First-principles data

- (0001) surface of β-Si₃N₄ bearing 6.0 NH₂ and 6.0 NH per square nanometer, band of the N-H stretch of weakly hydrogen-bonded NH bonded to two Si (the lower in wavenumber of 2 such; one mode per cell) at the reacting site before the step N-HfCl3* + NH3 → N-HfCl2(NH2)* + HCl (earlier: HfCl4 binds at N-H and loses Cl as HCl), 1.5 nm² cell: GGA-PBEsol (remark: such values missed their lab check in r2SCAN+rVV10) harmonic normal-mode frequency 3158 cm^-1
- AlCl₃* → AlCl₂* + Cl* on Br-precovered, Al-terminated Al₃Ti(110) (8.6 Br/nm²), 1.4 nm² cell: optB88-vdW//rev-vdW-DF2 (remark: the same calculation in rev-vdW-DF2 missed its lab check on clean surfaces' barriers; the layer has a lower arrangement that the search missed; the surface itself rearranges; the layer rearranges into a higher form than its reference, and a lower one may exist; may include a further rebuilding of the surface; only an estimate, as no saddle converged) apparent activation barrier, referenced to the gas-phase reactant 0.20 eV